Computed values

* porous OSG (SiCOH) network of composition Si₂₇C₁₈O₄₅H₅₄ with three Si atoms for every two methyl groups, reaction Si-CH3 + H2 → Si-H + CH4 of one molecule with one Si-CH3 bond, for one 1.83 Å Si–C bond selected for low product energy, attacked Si coordinated by 3 O and 1 C, leaving C by 3 H and 1 Si, at 110°, 110° and 111° to the breaking bond: r2SCAN on r2SCAN+rVV10 geometries (remark: not checked against measurements; the glass is a bond-switching model) reactant complex energy with respect to the isolated molecule and the empty glass 0.34 eV
* a-Si₄O₅N₂, reaction Si-N + HF → Si-F + H-N of one molecule with one Si-N bond, cleavage of one typical 1.71 Å bond between the attacked Si (bonded to 1 O, 3 N) and N (bonded to 3 Si, at 113° and 119° to the cleaved bond): r2SCAN+rVV10 (remark: not checked against measurements; a learned potential made the glass) reactant complex energy with respect to the isolated molecule and the empty glass -0.53 eV